Nb6Ni16Ge3As4 (R-3m)
functional: r2SCAN meta-GGA
mass density: 9.14 g/cm^3
decomposition energy (negative if stable): 44 meV atom⁻¹
atomization energy per atom: 5.06 eV per atom
electronic DOS g(EF): 0.81 per eV per atom

LiAu3 (I4/mmm)
functional: r2SCAN meta-GGA
bulk modulus K: 117 GPa

Y2ZrN3 (I4/mmm)
functional: r2SCAN meta-GGA
atomic volume: 14 Å³/atom

CdZn2BeTe4 (I-4)
functional: r²SCAN+rVV10
calculated band gap: 2.0 eV

LiH2AsO4 (C2/c)
functional: r²SCAN+D4
mass density: 3.69 g/cm^3
decomposition energy (negative if stable): 3 meV atom⁻¹

CeY3N4 (Pm-3m)
functional: r2SCAN meta-GGA
atomic volume: 15 Å³/atom

Tb6Pt4Sn3 (I4/mcm)
functional: r2SCAN meta-GGA
remark: 4f moments left out
net magnetization: 0.1 Bohr magnetons per atom

ordered Sc2AgGa0.5Al0.5 (P4/mmm)
functional: r2SCAN meta-GGA
net magnetization: 0.0 Bohr magnetons per atom

CaZn(AsO4)(OH) (P212121)
functional: r2SCAN meta-GGA
mass density: 4.33 g/cm^3
decomposition energy (negative if stable): -19 meV atom⁻¹
atomization energy per atom: 4.52 eV per atom
experimental value: density 4.323 g/cm³ (austinite, calculated from X-ray cell)

Cu3MoAsSe3 (R3m)
functional: r2SCAN meta-GGA
calculated band gap: 0.8 eV

DyNi4As2 (P42/mnm)
functional: r2SCAN meta-GGA
E_f: -0.7 eV per atom

NaSnB3 (R-3m)
functional: r2SCAN meta-GGA
atomic volume: 15 Å³/atom

ilmenite NiTiO3 (R-3)
functional: HSE06 hybrid DFT
calculated band gap: 4.2 eV

Cs2AgBiCl6 double perovskite (Fm-3m)
functional: HSEsol
E_f: -1.5 eV per atom

SrCa2Ru4Si4 (I4mm)
functional: r2SCAN meta-GGA
bulk modulus K: 62 GPa

Ca23HgSb8(BO3)8 (P3)
functional: r2SCAN meta-GGA
remark: or more
maximum directional electron effective mass: 50 m_e